According to HSE06+D3(BJ), $\mathrm{O_{i}}^{×}$ in trigonal Hf$_3$Zr$_2$S$_6$Se$_4$ (P3m1, no. 156) (calculated in a cell of 45 atoms) has a calculated widest gap near the Fermi level of 0.733 eV and a calculated gap between filled and empty levels of 0.733 eV. According to PBEsol, rhombohedral MgCdSn$_2$O$_6$ (R3, no. 146) has a mean electron mass of 0.22 m_e. According to rVV10, a 2D slab of orthorhombic InSbSe$_3$ (Cmc2$_1$, no. 36) (1L nanosheet) has a cleavage energy of 0.4 J/m2. At the LDA level, a 2D slab of monoclinic Ge$_3$S$_2$I$_2$ (C2/m, no. 12) (2 layers thick) shows a calculated band gap of 1.0 eV. According to PET-MAD-S 1.6 (machine-learned potential), tetragonal TaPd$_5$Zn$_4$ (P4/mmm, no. 123) (remark: without LO-TO splitting) has a top optical phonon of 203 cm-1. According to r²SCAN, $\mathrm{Sb_{Cd}}$ in tetragonal CdHg$_3$S$_4$ (I$\bar{4}$2m, no. 121) (1-in-4 replacement) has a lattice constant a of 5.970 Å, a lattice constant c of 11.94 Å, a mean distance from the doped site to its 4 nearest neighbours of 2.663 Å and a change in volume per atom of 2.312 %. At the r²SCAN level, $\mathrm{Br_{Tl}}^{×}$ in tetragonal Tl$_2$PdBr$_4$ (P4/mmm, no. 123) (supercell size: 28 atoms, reference: pure elements) shows a defect formation energy of 3.2 eV. According to HSE06, rhombohedral Ga$_3$AlN$_4$(11$\bar{2}$0) (R3m, no. 160) (4.7 Å thick) has an electron affinity of 3.6 eV.